At the r²SCAN+rVV10 level, Ta(NMe2)5 adsorbed on Si(100)-(2×1), with one H on each dimer atom (coverage 0.85 per nm², intact) shows a closest nonbonded contact between adsorbate Ta and surface H of 3.17 Å and a largest change in Ta-N bond length on adsorption of 0.012 Å.